DFT results

ClNa, neutral O interstitial defect, 32-atom host supercell, Cl-rich regime by vdW-DF (remark: doubtful: it includes the strain energy of another functional's geometry) → formation energy 1.16 eV
NaSbSeTe in #31, neutral Na-site vacancy, vs. pure elements, 32 atoms/cell by PBE+D3(BJ) → formation energy 2.87 eV
Zn5S3SeTe in Cm, neutral S vacancy (site 3 of 3), 30-atom cell, from the pure elements by SevenNet-l3i5 (machine-learned potential) → formation energy 3.21 eV
TiWSi4 in F222, neutral Si vacancy (next to 5 Si, 3 Ti and 2 W), 36-atom cell, from the pure elements by PET-MAD-S 1.6 (machine-learned potential) → formation energy 1.30 eV